Computed values

We ran PBEsol ΔSCF on r²SCAN+rVV10 geometries on a surface W atom (bonded to H and 10 W; level with the adsorbate-free surface's top heavy atom; one of 2 alike) beside reacted HI (split into I (on W) and H (on W)) on bare W(110) surface (θ = 0.88 nm⁻²) (remark: its lab check passed, but had no case like this; other products may be lower) and found that its W 4f7/2 core-level binding energy (CLBE, Fermi-level reference, aligned to one measured peak) is 31.21 eV and its ΔBE(W 4f7/2) vs. the substrate peak is -0.18 eV.